First-principles data

Calculations on a C atom (in C2H5Al; bonded to 2 H, C and Al) of the adsorbed product of the step O-H* + O-AlEt2* → (O)2AlEt* + C2H6 (earlier: AlEt3 monomer binds at O-H and loses Et as C2H6) on amorphous SiO2 with 4.1 OH per nm² (coverage 0.69 per nm²) with r²SCAN on r²SCAN+rVV10 geometries (remark: one small patch, and a learned potential made the glass; the surface is metastable, as it has a lower form; the product may have lower forms) yield a Bader atomic charge q(C) in the electronic ground state of -0.70 e, a Bader charge of C with the core hole (hole charge included) of -1.36 e and a change in adsorbate Bader electron population from the ground state to the core-hole state (overestimates electron transfer) of 0.11.